First-principles data

We ran HSE06 on S on O's site next to a vacancy of O in monoclinic HfO2 in P21/c (on the O site with 3 Hf neighbours at a mean 2.08 Å and the O site with 3 Hf neighbours at a mean 2.08 Å, net spin 1 μB at charge -1 and 0 μB at charge -2) (remark: it has rearranged away from the named sites; one charge is never the lowest (negative U); such values missed their lab check) and found that its structural relaxation energy of the q = -1 state from the atomic positions of the q = -2 state is 0.76 eV, its S (q = -1, from the q = -2 geometry) is 27, its effective vibrational energy ħΩ of the charge -1 state along the -1/-2 configuration coordinate is 21 meV, its structural relaxation energy of the q = -2 state from the atomic positions of the q = -1 state is 0.66 eV, its S (q = -2, from the q = -1 geometry) is 22 and its effective vibrational energy ħΩ of the charge -2 state along the -1/-2 configuration coordinate is 20 meV.